Calculated properties

DFT (PBE) run on Au2BiAsO8 in C2, +3% uniaxial strain along [100] finished: conduction-band effective mass = 1.55 m0
DFT (PBE) run on Cd₂Fe₆CN in P4/mmm finished: formation enthalpy = 0.07 eV atom⁻¹